Computed values

When the step in which adsorbed AlH3I and adsorbed TiI3 react to give adsorbed TiHI3 and adsorbed AlH2I on Al-terminated Al3Ti(110) is calculated with rev-vdW-DF2 (remark: this method missed its lab check), the reaction barrier referenced to the separately adsorbed reactants is 0.24 eV.

When the gas-phase reaction Ru(chd)(CO)2 + Si(OH)3(Si(OH)3) → Ru(Si(OH)3)2(chd)(CO)2 (second reactant: a molecular model of an oxygen vacancy, which is an Si-Si bond; surface modeled: silica; chd: 1,3-cyclohexadiene) is calculated with PW6B95-D3(BJ)//ωB97X-D3(BJ) (remark: not checked against measurements), the reaction enthalpy ΔH_r (298 K) is -172.3 kJ/mol.

We ran HSE06-D3//r2SCAN+rVV10 on MeSH adsorbed on α-cristobalite SiO2(101) with 2.4 OSiMe3 and 2.4 OH per nm² (coverage 0.61 per nm², intact) (remark: not checked against measurements; distant slab atoms move, so it may depend on the cell's size; one of several forms of this termination) and found that its adsorption energy, defined as E(adsorbate/surface) − E(surface) − E(free adsorbate) is -0.52 eV.

We ran rev-vdW-DF2 on the hydrogenation of hfac* by H2O* to hfacH* and OH* on Ir(211) (Hhfac: hexafluoroacetylacetone (enol), hfac: hexafluoroacetylacetonate) (remark: this method missed its lab check) and found that its reaction barrier referenced to the separately adsorbed reactants is 0.21 eV.